Calculated properties

transition-state theory on rev-vdW-DF2//r2SCAN+rVV10 predicts that H2 adsorbed on methylated amorphous SiO2 (a model of SiOCH), with 2.8 Si-CH3 and 1.4 OH per nm², carrying the product of C-H* + RuO4 → C-(RuO4·H)* (1.45 nm² cell, gas at 10 Pa) (remark: not checked against measurements; one patch of a glass that a learned potential made; the slab may have a lower form) has a log10 of the equilibrium fractional coverage by the intact molecule, ignoring reactions (250 °C) of -8.3.